r2SCAN on HSE06 geometries gives the O self-interstitial neighboring the H interstitial (Oᵢ–Hᵢ) in baddeleyite (zirconium dioxide) (charge 0, spin 1/2, about C1 symmetry, nucleus: Zr with 8 O at 2.06 to 2.31 Å, 2.2 Å from the atom with the most spin) (remark: this charge is never the stable one; the isotropic part is numerically unsure by about 3 MHz; the isotropic part lacks core polarization; in a test radical the isotropic part was over 25% off the all-electron value) an isotropic ⁹¹Zr HFCC of 12.9 MHz.